Simulation summary

Formula, System, Theory, Remark, Isotropic ⁹Be hyperfine coupling a [MHz], Axial ⁹Be hyperfine coupling b (A∥ = a + 2b) [MHz], Quadrupole coupling eQVzz/h of ⁹Be [MHz], Net spin on the atom (in its Voronoi cell) [electrons]
zincblende boron nitride, "complex of boron-site beryllium and a nitrogen monovacancy, charge +1, spin 1/2, about C3v symmetry, nucleus: Be with 3 N at 1.60 Å, part of the defect, 2.85 Å from the atom with the most spin", r²SCAN on HSE06 geometries, -, 0.00, -1.53, 2.22, 0.111
wurtzite gallium(III) nitride, "complex of gallium-site beryllium and gallium-site iron, charge 0, spin 3, about C1 symmetry, nucleus: Be with 3 N at 1.71 to 1.72 Å, part of the defect, 3.16 Å from the atom with the most spin", r²SCAN on HSE06 geometries, a state with opposed spins is lower; not HSE06's ground state, -0.31, -0.26, 2.00, 0.018